First-principles data

monoclinic Au5Cu7 in C2/m, neutral vacant gold site (next to 5 Au and 7 Cu), supercell size: 36 atoms, chemical potential limit: Cu-rich / LDA (remark: doubtful: it includes the strain energy of another functional's geometry) / E_f: 1.98 eV
monoclinic C3N4Zr7 in C2/m, neutral nitrogen interstitial, 42-atom supercell, elemental reference states / PBEsol / E_f: 2.39 eV
monoclinic Cu2In2S6Si in Cc, neutral vacant silicon site, 44-atom supercell, elemental reference states / PBEsol / E_f: 3.12 eV
rhombohedral Au4CuMg2Sn in R-3m, neutral vacant gold site (14-fold site), 32-atom supercell, elemental reference states / LDA (remark: doubtful: it includes the strain energy of another functional's geometry) / E_f: 0.40 eV
orthorhombic MgS3Zn2 in Cmc21, neutral oxygen interstitial, 48-atom supercell, elemental reference states / MACE-MPA-0+D3(BJ) (machine-learned potential) / E_f: -1.06 eV
tetragonal BIr2LaZn2 in P4/mmm, neutral vacant lanthanum site, 24-atom supercell, elemental reference states / r2SCAN+D3(BJ)-ATM / E_f: 3.95 eV
monoclinic IrNb2Si2 in C2/m, neutral vacant iridium site, 30-atom supercell, elemental reference states / SevenNet-0 (machine-learned potential) / E_f: 1.46 eV
orthorhombic Au4Ba3Mg4 in Immm, neutral boron interstitial, 33-atom supercell, elemental reference states / PET-MAD-S 1.6 (machine-learned potential) / E_f: 1.65 eV